DFT results

Q: What does DFT (r2SCAN) give for AlGe5 [Imm2]?
A: The energy of formation is 0.07 eV/atom.

Task: estimate the r2SCAN+rVV10 result for Li2Tl2SiTe4 [#72].
Answer: volume 30.6 Å³/atom